Simulation summary

Compound; Symmetry; System; Functional; Remark; Result
single ruthenium adatom on the (0001) surface of cobalt with quarter-monolayer nitrogen coverage; -; -; RPBE; "not checked against measurements; the added element's arrangement is assumed"; minimum activation energy for surface diffusion by hopping 0.638 eV
In-Ga-O in the amorphous phase (In:Ga at. ratio 2:1); -; "O atom (bonded to 1 In and 2 Ga; 3.35 Å from the defect) at an O vacancy (charge +2; the missing O was bonded to 2 In and 1 Ga; nearest metals Ga at 1.8 Å, In at 2.5 Å, In at 2.6 Å, In at 2.9 Å and In at 3.4 Å)"; r2SCAN; "not checked against measurements; a learned potential made the glass; includes a lasting rearrangement of the glass; without the cell's charged background, about 0.2 eV higher per unit of positive charge; with the core hole its sign may differ"; "initial-state O 1s binding energy relative to the average for oxygen in the defect-free film 0.55 eV; defect-induced initial-state shift in the O 1s binding energy of the same atom 0.00 eV"
a-InGaZnO (In:Ga:Zn = 2:1:1); -; O atom (bonded to 3 In and 1 Ga at 1.90 to 2.32 Å), defect-free, quenched sample 5; HSE06 on r2SCAN geometries; "such values missed their lab check; a learned potential made the glass; the sign means little, as η is near 1"; ¹⁷O C_Q 1.51 MHz
silicon substituted on the hafnium site at the 180° domain wall on (010) in ferroelectric Pca2_1 Hf0.5Zr0.5O2; -; with the tetragonal pattern reversed and the polar layers in register, which is locally Pbca, cations ordered in planes that alternate along c, charge 0, defect at (0, 0, 0) of the non-polar parent's cell, one defect per 53 Å² of wall, wall moving with oxygen crossing the cation plane; HSE06 on r2SCAN+rVV10 geometries; not checked against measurements; "Ea for the wall step through the defect, easier direction 0.415 eV; energy barrier for the DW to step through the point defect, hard direction of motion 0.850 eV; overall energy barrier for the domain wall to pass the defect, easier direction 1.251 eV; highest overall energy barrier for domain-wall motion past the defect in the harder direction 1.264 eV; Eb of the pristine domain wall (same wall area) 0.849 eV"
Al(CH2CHCH2)(C2H5)(a) → Al(C2H5)(a) + CH2CHCH2(a), RhAl(110), Al/Rh termination; -; -; harmonic transition-state theory on r2SCAN+rVV10//rev-vdW-DF2; the same calculation in rev-vdW-DF2 missed its lab check on barriers; log10 of the reverse rate coefficient in s⁻¹ per surface site at 300 °C, for unit coverages of the reacting species 7.4
clean Ru(0001); -; "reaction Ru(EtCp)(dmpd) → C14H19Ru* + H* (by C-H scission; Ru(EtCp)(dmpd) = (2,4-dimethylpentadienyl)(ethylcyclopentadienyl)ruthenium) at a full inhibitor layer of butanal (bound by butanal → C4H7O* + ½ H2; 3.8 per nm²), less one molecule per cell,, 1.57 nm² cell"; r2SCAN+rVV10; -; "qB(reacting Ru, TS) from Bader charge analysis 0.09 e; qB(reacting C, TS) from Bader charge analysis -0.14 e; qB(reacting H, TS) from Bader charge analysis -0.06 e"
interstitial O in an amorphous SiO2 stack with Ru(0001) electrodes on both sides and 1.1 extra O per nm²; -; 3.5 Å inside the electrode from interface 1, 10.5×10¹³ per cm²; HSE06; "one site in one model; run without spin; not checked against measurements"; E_f at the electrode's EF (O2 molecule reference) 1.16 eV
polar Pca2₁ phase of Hf0.5Zr0.5O2 with 6.25 cat.% Sr and compensating vacancies on 3.12% of O sites; -; (111) film at +2% biaxial strain, one quasi-random Hf15Zr15Sr2O62 cell, single domain, axis 1 the long one and 3 along the polarization as counted from fluorite; r2SCAN; "not checked against measurements; the polar phase is strongly distorted"; "elastic stiffness constant C44 70 GPa; elastic stiffness constant C55 38 GPa; elastic stiffness constant C66 51 GPa"
O-vacancy defect near the interface of an amorphous Al2O3 film on amorphous InGaZn4O7; -; 6.7 Å into the amorphous InGaZn4O7 from interface 2, total charge 0, reaction: the O vacancy + H2 → 2 H on its cations; HSE06 + transition-state theory with a kT/h prefactor; "one path at one site in one model; the products have a lower arrangement; not checked against measurements"; "log10(k_rev/s⁻¹) with zero-point energy correction at 125 °C 1.7; log10(k_rev/s⁻¹) with zero-point energy correction at 400 °C 6.5"
SiF2I2 adsorbed on Si-terminated C54-TiSi2(111); -; -; r2SCAN+rVV10//rev-vdW-DF2; the same calculation in rev-vdW-DF2 missed its lab check; "adsorption energy (negative values indicate binding) -0.48 eV; formation energy relative to HF(g), SiH4(g), HI(g) and H2(g) -4.47 eV"
ScAl; No. 221; Sc antisite on the Al site; PBEsol + defect scattering theory; "not checked against measurements; may not be converged with the cell's size; it's magnetic in only some functionals"; residual resistivity per atomic percent in the dilute limit 20.5 μΩ cm per at.%
the aqueous oxidation of the Ga-P bond of GaCl2(H2O)-PH2 (a cluster model of GaP) by H2O2; -; 3 further explicit waters, etchant at 1 mol/L, multistep oxidation; PBE0-D3(BJ)/SMD//B3LYP-D4; "this method missed its lab check; the change with temperature is unreliable; B3LYP-D4 and ωB97M-V disagree, so the saddle may be misplaced; the metal has fewer neighbors than in many solids, so may react far more easily than its film; the metal may hold too few waters; ωB97M-V's barriers on metals are below measured ones"; log₁₀(k_TST/s⁻¹) per bond (80 °C, [etchant] = 1 M) -0.6
Br⁻ formation from gaseous CFCl2Br by electron-induced ion-pair dissociation, leaving CFCl2⁺; -; -; CCSD(T)//ωB97X-D3(BJ); not checked against measurements; thermodynamic energy threshold E_thr at 0 K 7.46 eV
amorphous SiO2 with 4.1 F/nm²; -; reaction Si* + F* + CH4(g) → Si(CH3)* + HF(g) at a top Si atom (originally bonded to 3 O and 1 F), 1.45 nm² cell; ωB97M-V//r2SCAN+rVV10; "not checked against measurements; one patch of a glass that a learned potential made"; ΔE of ligand uptake 1.40 eV
monoclinic P21/c Hf0.5Zr0.5O2 with 6.25% cation-site Mg doping and 3.12% of O sites vacant for charge compensation; -; clamped to the polar phase's (001) plane at +2% biaxial strain, in its own lowest orientation, one quasi-random Hf15Zr15Mg2O62 cell; r2SCAN+rVV10; -; "effective coordination number of Mg 5.7; average bond length lav of Mg 2.109 Å; effective coordination number of Hf 6.6; average bond length lav of Hf 2.121 Å; effective coordination number of Zr 6.5; average bond length lav of Zr 2.133 Å"
MgO; Fm-3m; interstitial Cu, charge +1, no free-carrier scattering, 1e20 defects/cm³; r2SCAN + T-matrix and Boltzmann transport; "this method missed its lab check on dopants that give free carriers; the defect's scattering is probably a little low; may not be converged in the phonon mesh; rough, as an atom is too loosely held to be harmonic"; phonon thermal conductivity at room temperature including only the defect's force-constant perturbation and not its mass 34.2 W m⁻¹ K⁻¹
clean Mo(110); -; "reaction SiH3(NiPr2) → SiH2(NiPr2)* + H* (SiH3(NiPr2) = (diisopropylamino)silane) at a full inhibitor layer of (dimethylamino)trimethylsilane (bound by SiMe3(NMe2) → SiC5H14N* + ½ H2; 2.0 per nm²), 1.54 nm² cell, gas at 10 Pa"; transition-state theory on r2SCAN+rVV10; "not checked against measurements; an upper limit; the inhibitors move aside, over an unknown barrier; with estimated vibrations"; log10 of the reaction probability at 250 °C 0.0
bare Ta(110); -; ordered monolayer of the carboxylic acid C13H26O2 (R-COOH → RCOO* + ½ H2, R = dodecyl); rev-vdW-DF2; "not checked against measurements; a small difference, which magnifies errors; at one density or more, a carboxylate has bent over, and binds through its carbon too"; "grafting energy per additional molecule between grafting densities of 3.72 and 4.35 nm⁻² (negative = favourable) -3.8 eV; grafting energy per additional molecule between grafting densities of 4.35 and 5.21 nm⁻² (negative = favourable) -0.2 eV"
gaseous CF3CF=CHF⁺; -; doublet, cation of: (Z)-1,2,3,3,3-pentafluoropropene; ωB97X-D3(BJ); -; E_ZPE 1.155 eV
precursor complex for gas-phase conversion of Al(CH3)3 and SiCl(OSiH3)3 into Al(CH3)2Cl and Si(CH3)(OSiH3)3; -; "singlet; second reactant: a molecular model of a chloride; surface modeled: silica"; ωB97X-D3(BJ); -; "entropy change from the isolated reactants at 298 K and 1 bar -216.6 J/(mol K); length of the additional Al-O bond between the two reactants 2.06 Å; Al-O Mayer bond order (extra bond between the reactants) 0.33; total Hirshfeld charge of the reactant 1 fragment -0.20 e"
the gas-phase reaction GaH2(SiH3) → GaH2 + SiH3; -; -; PBE0-D3(BJ); -; "d(Ga-Si) to the leaving ligand in the reactant 2.401 Å; overall Wiberg-Mayer bond order between the leaving ligand and the rest of the complex 0.99; relaxed force constant of the cleaved bond, before cleavage 137 N/m; net charge on the dissociating ligand in the undissociated reactant from Bader analysis -0.11 e; vertical electronic dissociation energy (unrelaxed fragments) 294 kJ mol⁻¹"
bromellite (beryllium monoxide); -; Li in an interstitial position, charge +1, no free-carrier scattering, averaged over directions; PBEsol (partly with r2SCAN force constants) + T-matrix and Boltzmann transport; "the same calculation in r2SCAN missed its lab check on dopants that give free carriers; the defect's scattering is probably a little low"; "critical defect density nc for a 10% loss of lattice thermal conductivity (LTC) at room temperature 1.7e+19 cm⁻³; critical defect density nc for a 50% loss of lattice thermal conductivity (LTC) at room temperature 3.2e+20 cm⁻³"
4H-carborundum; -; missing C atom, 4H polytype, charge +1, spin 1/2, on the quasi-cubic site of C, about Cs symmetry, nucleus: Si with 3 C at 1.85 to 1.90 Å, with the most spin; PBEsol on HSE06 geometries; the isotropic part lacks core polarization; "²⁹Si isotropic hyperfine coupling constant -149 MHz; anisotropic ²⁹Si hyperfine constant b (A∥ = a + 2b) -19.2 MHz"
monoclinic P21/c ZrO2 with 6.25% cation-site Gd doping and 1.56% of O sites vacant for charge compensation; -; clamped to the polar phase's (111) plane at +2% biaxial strain, in its own lowest orientation, one quasi-random Zr30Gd2O63 cell; r2SCAN+rVV10; -; "V per cation 34.46 Å3; half the trace of the in-plane stress tensor (tensile positive) -2.0 GPa"
gas-phase reaction In(SiH3)Cl2 → InCl2 + SiH3; -; -; r2SCAN-D4//PBE0-D3(BJ); not checked against measurements; BDE at 298 K 237.1 kJ mol⁻¹
the gas-phase reaction LaCl3(py) → LaCl3 + pyridine; -; py: pyridine; a collision-limit estimate on ωB97M-V//PBE0-D3(BJ); not checked against measurements; "log₁₀ of the upper-bound high-pressure-limit rate coefficient in s⁻¹ at 200 °C 3.6; log₁₀ of the upper-bound high-pressure-limit rate coefficient in s⁻¹ at 300 °C 6.2; log₁₀ of the upper-bound high-pressure-limit rate coefficient in s⁻¹ at 400 °C 8.0"
O at the [1-10]-tilt Σ11 (113) symmetric grain boundary in fcc Cu; -; interstitial, 4.72 solute atoms per nm²; LAK + Landauer transport; "the same calculation in r2SCAN missed its lab check on pure metals' clean boundaries; may not be converged"; "added area-specific resistance vs. the undoped boundary 0.626 fΩ m²; areal resistance 0.693 fΩ m²; average electron reflection coefficient 43.9 %; area-normalized Landauer conductance 0.6344 ×10¹⁵ S/m²"
nickel disilicide; No. 225; unsupported (110) film with a thickness of 0.76 nm, made, 4 atomic layers, 300 K, current along [001]; r2SCAN; not checked against measurements; "width-normalized ballistic conductance 4.84 G₀/nm; specific ballistic conductance Gb/A 0.492 ×10¹⁵ S/m²; ratio of ballistic conductance per cross-sectional area to that of the bulk 0.942; conductivity relative to bulk at the same constant relaxation time 0.880"
gas-phase reaction Ga(OMe)3 + NH3 → Ga(NH2)(OMe)2 + MeOH; -; -; r2SCAN-D4//PBE0-D3(BJ); not checked against measurements; reaction enthalpy at 298 K 16.0 kJ mol⁻¹
the gas-phase reaction [In(NHMe)3]2 → 2 In(NHMe)3; -; -; PBE0-D3(BJ); not checked against measurements; "dissociation enthalpy ΔH at 298 K 195.0 kJ mol⁻¹; reaction entropy ΔSr (298 K, 1 bar) 213 J/(mol K)"
the first intermediate in the aqueous cleavage of the Y-O bond of Y(OH)2(H2O)-OSi(OH)3 (a cluster model of a silicate of Y) by HF; -; "3 further explicit waters, etchant at 1 mol/L, a path on which the metal first binds the new group; at this point: with the bond whole and a new group other than water on the metal"; B3LYP-D4/C-PCM; -; "Y-O bond distance (bond to the leaving group) 2.222 Å; new Y–F bond length 2.110 Å; angle between the newly formed bond and the leaving-group bond 103 deg"
gaseous TaCl(OEt)⁻; -; triplet, anion of: chloro(ethoxo)tantalum; ωB97X-D3(BJ); a ground state's spin is unsure; "Ta-Cl internuclear distance 2.380 Å; Ta-O internuclear distance 1.891 Å; Cl–Ta–O angle 179 deg"